Calculated properties

When the point defect Ca_{Sr}⁰ in SrCaPt (space group F4̄3m, #216) (48 atoms per supercell, pure elements as reference) is calculated with LDA (remark: doubtful: it includes the strain energy of another functional's geometry), the energy of formation is -0.04 eV.

We ran SCAN+rVV10 on the point defect S_{Au}⁰ in AuCoS₂ (space group P2/c, #13) (32 atoms per supercell, pure elements as reference) (remark: doubtful: it includes the strain energy of another functional's geometry) and found that its energy of formation is 0.81 eV.